Calculations on wurtzite AlN with Mg on 8.33% of the cation sites and Ti on 8.33% of the cation sites (stress-free, one quasi-random Al40Mg4Ti4N48 cell, lowest unconstrained path found for polarization reversal in 48 formula units) with DFT (PBEsol) (remark: not checked against measurements) yield a switching barrier of 76.5 meV per formula unit.